DFT results

A neutral Si atom on Sb's site in clean AlSb(110) (1.61 nm² cell) was studied in RPBE//r²SCAN+rVV10 (remark: r2SCAN+rVV10 missed its lab check), where its surface segregation energy referenced to layer 6, negative if favored equals 0.32 eV, its segregation energy from the sixth atomic layer to the second atomic layer, negative if favourable equals 0.02 eV, its ΔE_seg(L6→L3), negative for favourable segregation equals 0.08 eV and its E(layer 4) − E(layer 6) equals 0.00 eV.
Within HSE06-D3(BJ)//r²SCAN+rVV10, a neutral Bi atom on As's site in clean (110) surface of AlAs (1.36 nm² simulation cell) (remark: r2SCAN+rVV10 missed its lab check) is found to have a surface segregation energy referenced to layer 6, negative if favored of -0.78 eV, a segregation energy from the sixth atomic layer to the second atomic layer, negative if favourable of -0.09 eV, a ΔE_seg(L6→L3), negative for favourable segregation of -0.13 eV and an E(layer 4) − E(layer 6) of -0.03 eV.
A neutral Cd atom on Ga's site in clean (110) surface of GaP (1.25 nm² simulation cell) was studied in rev-vdW-DF2//r²SCAN+rVV10 (remark: r2SCAN+rVV10 missed its lab check), where its surface segregation energy referenced to layer 6, negative if favored equals -0.43 eV, its segregation energy from the sixth atomic layer to the second atomic layer, negative if favourable equals -0.25 eV, its ΔE_seg(L6→L3), negative for favourable segregation equals -0.07 eV and its E(layer 4) − E(layer 6) equals -0.01 eV.
Within RPBE//r²SCAN+rVV10, a neutral P atom on N's site in clean (101̄0) surface of InN (1.61 nm² simulation cell) (remark: r2SCAN+rVV10 missed its lab check) is found to have a surface segregation energy referenced to layer 6, negative if favored of -1.58 eV, a segregation energy from the sixth atomic layer to the second atomic layer, negative if favourable of -0.27 eV, a ΔE_seg(L6→L3), negative for favourable segregation of -0.31 eV and an E(layer 4) − E(layer 6) of -0.03 eV.
Within RPBE//r²SCAN+rVV10, a neutral N atom on As's site in clean GaAs(110) (1.35 nm² cell) (remark: r2SCAN+rVV10 missed its lab check) is found to have a surface segregation energy referenced to layer 6, negative if favored of -0.14 eV, a segregation energy from the sixth atomic layer to the second atomic layer, negative if favourable of -0.28 eV, a ΔE_seg(L6→L3), negative for favourable segregation of 0.11 eV and an E(layer 4) − E(layer 6) of -0.05 eV.